Calculated properties

Calculations on the point defect B_{Si} in orthorhombic Si2Zr in Cmcm (Wyckoff 4c site of Si, shortest interatomic distance 2.39 Å (to Si)) with r²SCAN (remark: not checked against measurements) yield a formation energy relative to that of B's most stable site (extreme Si-rich limit, where a native defect costs no energy) of 0.04 eV.